Calculations on Mo4CaBaO8 in Amm2 (+2.4% axial strain in the [001] direction) with HSE06 yield a density of states N(E) averaged over approximately EF ± 0.4 eV of 0.183 states/eV per atom, a total energy per atom referenced to zero strain of 5.899 meV atom⁻¹ and a uniaxial stress (tension positive) of 6.779 GPa.
Calculations on SnIn2ZnN4 in I-4 with LDA yield a lowest ω_opt(Γ) (< 0 if imaginary) of 128.9 1/cm.